optB86b-vdW predicts that a heterobilayer of antiparallel GaSe-type AlSe stacked on ZrS2 in the AbC BaaB configuration (stacking listed bottom to top, anions in uppercase, layers strained to a common in-plane lattice constant) (remark: not checked against measurements) has a valence-band maximum (VBM) vs. vacuum above the slab of -6.018 eV and a conduction band minimum relative to the top vacuum level of -5.369 eV.

DD-r2SCAN predicts that C_Si–N_i in diamond cubic Si in Fd-3m (net spin moment: 1 μB for charge 0, 0 μB for charge -1) has an E(0/−1) - E_VBM of 0.98 eV and an E_CBM - E(0/−1) of 0.17 eV.

PBEsol on r2SCAN+rVV10 geometries gives a free-standing (111) film of 6 cation layers cut from monoclinic (P21/c) ZrO2 (bare, doped with 1 Sr for Zr and 1 O vacancy per 49 Å² cell, dopants in the outermost cation layer) (remark: not checked against measurements) a dopant solution energy (rocksalt SrO consumed, monoclinic ZrO2 formed) of -0.584 eV per Sr and a dopant-induced shift in the vacuum-level step ΔE_vac (dopant side minus far side) of -0.35 eV.

detailed balance with unit sticking on optB88-vdW//rev-vdW-DF2 gives CH3NCH2 adsorbed on CoSi2(110) exposing both Co and Si atoms (remark: the same calculation in rev-vdW-DF2 missed its lab check on binding energies) a base-10 logarithm of the desorption rate constant in s⁻¹ at 200 °C of -2.7, a base-10 logarithm of the desorption rate constant in s⁻¹ at 300 °C of 0.8 and a base-10 logarithm of the desorption rate constant in s⁻¹ at 400 °C of 3.2.

binary-encounter-Bethe (BEB) theory on G0W0 levels//ωB97X-D3(BJ) gives gaseous Si(SH)4 (name: tetrakis(sulfanyl)silane) (remark: not checked against measurements) an electron energy at the peak of the ionisation cross section of 60 eV.

r2SCAN+rVV10 on rev-vdW-DF2 geometries predicts that an ordered monolayer of the alkene C10H20 (C-H* + R-CH=CH2 → C-CH2CH2R*, R = octyl) on diamond(111):H at full coverage (one H per topmost C atom) (coverage 4.56 molecules nm⁻², 1 per surface cell) (remark: not checked against measurements) has a grafting energy per molecule from the vapour onto the ungrafted surface (favourable when negative) of -1.06 eV.

HSE06-D3(BJ)//r2SCAN+rVV10 with a ωB97M-V cluster correction predicts that the etch step (*N)2(*NH)Hf(NH2) + HF(g) + H2O(g) → (*N)2(*NH)HfF + H2O(g) + NH3(g) (HF replacing NH2, with H2O as the proton's relay; Hf in place of the reacting Si atom; the site also has a dative bond to *NH) on β-Si3N4(0001) with 6.0 NH2 and 6.0 NH per nm² (1.50 nm² cell) (remark: not checked against measurements) has an overall reaction energy (isolated reactants to isolated products) of -1.33 eV, a ΔE_rxn from isolated reactants to adsorbed products (before desorption) of -2.22 eV and an energy cost of releasing both volatile products from the surface into the gas phase of 0.89 eV.

RPBE ΔSCF on r2SCAN+rVV10 geometries predicts that a C atom (bonded to 2 H, N and C; C-N 1.49 Å, C-C 1.52 Å; one of 2 alike) of intact adsorbed SiH2(NEt2)2 on bare Pnma-NiSi(010) (shortest cell edge along b) (θ = 0.44 nm⁻²) (remark: not checked against measurements; the thin slab distorts; the surface is metastable, as it has a lower form) has a core-level C 1s binding-energy shift (relative to C bonded to 2 H, N and C in gaseous SiH2(NEt2)2, after adding the adsorbate-free surface's work function) of -0.72 eV.

PBEsol with a finer k-mesh on r2SCAN+rVV10 geometries predicts that (0001)-oriented wurtzite-type Zn0.67Mg0.33O between Re(0001) electrodes at zero bias (t = 8 cation layers, cation-ordered alloy (minority species in zigzag chains), Re (hcp) strained to lattice-match the film, monodomain state) (remark: the same calculation in r2SCAN+rVV10 missed its lab check; an interface reacted; a band edge is near the Fermi level in r2SCAN+rVV10, so carriers may spill into the film; includes any change in the interface's bonding) has a ΔΦB for electrons (P away from electrode − P toward electrode) of -0.78 eV.

PBEsol gives the Ar_i defect in rutile GeO2 in P42/mnm (in the most stable geometry along its diffusion pathway) (remark: not checked against measurements) a lowest principal value of the force dipole tensor at defect charge q = 0 (positive when it dilates the crystal) of 15.9 eV, a middle principal value of the elastic dipole tensor Pij at q = 0 (positive = expands the crystal) of 32.6 eV and a P1 in the 0 charge state (elastic dipole principal values ordered P1 ≥ P2 ≥ P3, positive for dilatation of the crystal) of 32.6 eV.

r2SCAN ΔSCF on r2SCAN+rVV10 geometries gives a surface Ti atom (bonded to 8 Si, and to Si and Br of the adsorbate; level with the adsorbate-free surface's top heavy atom; one of 2 alike) beside reacted SiBr4 (split into Br2Si (on Si and Ti) and 2 × Br (on Ti)) on clean C54 TiSi2(001) surface (θ = 0.64 nm⁻²) (remark: its lab check passed, but had no case like this; the thin slab distorts; the surface is metastable, as it has a lower form; its calibration, in a metal, may not carry over; other products may be lower) a BE(Ti 2p3/2) relative to the Fermi edge with single-line experimental calibration of 453.78 eV.

LDA predicts that monoclinic Hf0.5Zr0.5O2, space group P21/c, with Y on 6.25% and W on 3.12% of cation sites (no applied stress, one SQS realization with cell contents Zr15Hf14Y2WO64) (remark: not checked against measurements) has an average high-frequency dielectric constant ε∞ of 5.19.

HSE06 predicts that the Cl_O defect in a-Ga-Zn-O (Ga/Zn = 1/2) (site-averaged, Fermi level at the conduction band minimum (n-type limit), ½Cl2 and ½O2 references) (remark: a learned potential made the glass; not checked against measurements; some of its traps are shallow in r2SCAN, and may ionise in a larger cell) has an energy required to form the defect in charge state -1 of 2.68 eV.

HSE06 predicts that Bi on Ge's site next to interstitial O in diamond-cubic Ge in Fd-3m (net spin 1 μB at charge 0 and 0 μB at charge -1) (remark: one charge is never the lowest (negative U); the pair isn't bound at some charges) has a mass-weighted displacement ΔQ between charge states 0 and -1 of 4.55 amu^½ Å and a max. atomic displacement, 0/-1 of 0.41 angstrom.

r²SCAN predicts that oxygen interstitial in a-InGaZnO4 (at a site where it rests at charge 0 as a peroxide ion, with O bonded to Ga at 1.86 Å, and O bonded to Zn at 2.01 Å, In at 2.15 Å, Fermi level at the conduction band minimum, against ½O2) (remark: a learned potential made the glass; not checked against measurements, and a related check on crystals missed; one site in one model; includes a lasting rearrangement of the glass) has an energy required to form the defect in charge state -2 of -1.23 eV.

r²SCAN gives an O atom (of a hydroxyl; neighbours Ga at 1.92 Å (which has 4 O), Ga at 2.17 Å (5 O); H at 0.974 Å; 0.97 Å from the defect) at interstitial H (charge -1; as a hydroxyl; nearest metals Ga at 2.5 Å, Ga at 2.8 Å, Ga at 2.8 Å, Ga at 2.8 Å and Zn at 3.2 Å) in amorphous Ga-Zn oxide (Ga:Zn = 5:1) (remark: not checked against measurements; a learned potential made the glass; metals trap two of the electrons; without the cell's charged background, about 0.2 eV higher per unit of positive charge; with the core hole its sign may differ) an initial-state O 1s core-level shift (CLS) from the mean O binding energy in the defect-free film of 0.48 eV and an initial-state oxygen 1s core-electron binding energy minus that of the same atom without the defect of 0.79 eV.

PBEsol predicts that the band of the torsion of OH bonded to Si (one mode per cell) at the reacting site before the step O-Hf(OMe)3* + H2S → O-Hf(OMe)2(SH)* + MeOH (earlier: Hf(OMe)4 monomer binds at O-H and loses OMe as MeOH) on (101) surface of α-cristobalite SiO2 with 4.9 Q³ silanols/nm² (simulation cell of 1.6 nm²) (remark: not checked against measurements; rough, from few k-points) has an absolute IR intensity A per cell (E ∥ surface, both directions summed) of 24 km/mol.

r²SCAN gives an O vacancy near the interface of nitrided SiO2 on 4H-SiC(11-20) (2.0 Å into the amorphous SiO2 from interface 1, at a site bonded to 2 Si) (remark: one site in one model; a metastable level in HSE06; the same calculation in HSE06 missed its lab check) an E(+2/+1) − EV in terms of the 4H-SiC valence band edge of 0.07 eV.

ωB97M-V/C-PCM//B3LYP-D4 gives the aqueous cleavage of the Si-H bond of Si(SiH3)3-H (a cluster model of silicon) by water (6 further explicit waters, in pure water, direct path with no adduct) (remark: this method missed its lab check) a ΔG‡ at 25 °C (maximum rise in G from the reactants or any prior minimum) of 155.6 kJ mol⁻¹ and a log10 k (Eyring, per bond, k in s⁻¹, 25 °C, pure water) of -14.5.

r2SCAN+rVV10 predicts that the reaction CH2* → CH* + H* (decomposition of an adsorbed fragment; the group's H moves to a surface Ge atom that is bonded to its site) bridging neighbouring atoms of two dimers in one row (Si and Si) on otherwise clean Si0.5Ge0.5(001)-2×1, strained to the lattice of Si (−2.0%) (2.36 nm² cell) (remark: this method missed its lab check on barriers; a state with two lone dangling bonds may have a lower, spin-polarized form; one random arrangement of the alloy; other bonds change too; the path was followed in a higher electronic state) has a ΔE‡ of 2.27 eV.

transition-state theory with Eckart tunneling on ωB97M-V//ωB97X-D3(BJ) predicts that the gas-phase formation of SiCl2(OCH3)2 and HCl from SiCl3OCH3 and CH3OH by protonolysis (remark: this method missed its lab check on rates) has a decadic logarithm of the fraction of reactive collisions in the infinite-pressure limit at 100 °C of -14.2, a decadic logarithm of the fraction of reactive collisions in the infinite-pressure limit at 200 °C of -12.4, a decadic logarithm of the fraction of reactive collisions in the infinite-pressure limit at 300 °C of -11.3 and a decadic logarithm of the fraction of reactive collisions in the infinite-pressure limit at 400 °C of -10.5.

DD-RSH-CAM predicts that Sr on Hf's site in 1T-HfS2 in P-3m1 has a highest stable charge state of 2 e and a lowest stable charge state q of -2 e.

HSE06+D3(BJ) predicts that an S vacancy with added O near the interface of amorphous Al2O3 on monolayer MoS2 (1.5 Å into the monolayer MoS2 from interface 1) (remark: one site in one model; shallow levels aren't counted) has a charge state stable throughout the bandgap of single-layer MoS2 of 0.00 e.

r2SCAN-D4/SMD//B3LYP-D4 predicts that Ge-Ge bond cleavage by HF in the germanium cluster model GeH2(GeH3)-GeH3 in water (1 extra explicit H2O, 1 M etchant, direct path, no adduct) (remark: this method missed its lab check; ωB97M-V's barriers for Ge and SiGe are far above those from measured etch rates) has a ΔG‡ at 25 °C (maximum rise in G from the reactants or any prior minimum) of 189.5 kJ mol⁻¹ and a decadic logarithm of the Eyring–Polanyi rate per bond in s⁻¹ at 25 °C with etchant at 1 mol dm⁻³ of -20.4.

transition-state theory on rev-vdW-DF2//r2SCAN+rVV10 gives the reaction O-H* + O-La(OH)2* → (O)2La(OH)* + H2O (condensation; following O-H* + LaCp3 → O-La(C5H5)2* + CpH and then O-La(C5H5)2* + H2O → O-La(C5H5)(OH)* + CpH and then O-La(C5H5)(OH)* + H2O → O-La(OH)2* + CpH; the grafted La is bonded to one O and two OH of the surface) on hydroxylated hexagonal La2O3(0001) at a coverage of 10.0 OH per nm² (surface supercell of 1.20 nm²) (remark: not checked against measurements; the products lie above the transition state) a log10 of the rate constant in s⁻¹ at 100 °C of 4.7, a log10 of the rate constant in s⁻¹ at 200 °C of 6.1, a log10 of the rate constant in s⁻¹ at 300 °C of 6.9 and a log10 of the rate constant in s⁻¹ at 400 °C of 7.6.

r2SCAN+rVV10 predicts that HfS2 in space group P-3m1 doped to 3.1×10²⁰ cm⁻³ with V on the Hf sublattice (2.08% of sites) (layered bulk, q = 0 dopants in a periodic supercell, cell fixed at the host r2SCAN+rVV10 lattice, dopant site -3m) (remark: not checked against measurements) has an average first-shell distance around vanadium of 2.431 angstrom, a displacement of the V atom from its ideal lattice site of 0.00 angstrom, a total spin moment per impurity of 1 μB and an average first-nearest-neighbor (1NN) distance at the host site prior to substitution of 2.539 angstrom.

HSE06 gives W_Hf–O_i in HfZrO4 (hafnium zirconium oxide) in Pc (polar orthorhombic phase, Hf and Zr in alternate (001) planes, charge -1, spin 1/2, about C1 symmetry, nucleus: Hf with 7 O at 2.07 to 2.26 Å, 3.6 Å from the atom with the most spin) an atomic spin population (Voronoi partitioning) of 0.005 electrons and a Nd↑ − Nd↓ in the atom's PAW sphere of 0.006 electrons.

rev-vdW-DF2 gives SiH4 adsorbed on Si-terminated MnP-type RhSi(011) (axes b < a < c) precovered with 10.1 F per nm² (1.58 nm² cell) (remark: this method missed its lab check on clean surfaces; the surface itself rearranges; the layer rearranges into a lower form than its reference; an adsorbed state may be short-lived; it may split as it lands; may include a further rebuilding of the surface; it binds differently on the clean surface) an adsorption energy difference from the bare surface (positive if weaker) of -0.14 eV.

r²SCAN predicts that the Br_O defect in bixbyite Sc2O3 has an on-site magnetic moment of Br in the 0 charge state, integrated over the PAW sphere of 0.00 μB.

r²SCAN predicts that the vanadium interstitial in bixbyite In2O3 in Ia-3 (in the most stable geometry along its diffusion pathway) (remark: the supercell may bias an open shell's anisotropy; not checked against measurements) has a lowest principal elastic dipole moment at charge +3 and EF = Ev (positive sign: defect expands the lattice) of 9.0 eV, a P2 (principal elastic dipole components ordered P1 ≤ P2 ≤ P3, positive = expansive), q = +3, EF = E_VBM of 11.3 eV and an elastic dipole tensor, max. principal value (q = +3, EF at VBM, > 0 for expansion) of 16.5 eV.

rev-vdW-DF2 predicts that the reaction HfCpCl3* + H* → HfCpCl2* + HCl* on Si-terminated HfSi(210) (axes b < c < a) (remark: this method missed its lab check; a reactant or product has no intact minimum) has a transition-state energy relative to the separately adsorbed reactants of 2.00 eV.

ωB97M-V/SMD//B3LYP-D4 predicts that splitting of Si(OH)F2–CH3 (a cluster mimicking low-k organosilica) at the Si–C bond by HF and H3O⁺ acting together in water (3 more waters included explicitly, 1 mol dm⁻³ etchant with its components already associated, proceeds associatively) (remark: this method missed its lab check) has a ΔG‡ at 25 °C (maximum rise in G from the reactants or any prior minimum) of 149.6 kJ mol⁻¹ and a per-bond log10 TST rate (rate in s⁻¹) for 1 M preassociated etchant at T = 25 °C of -13.4.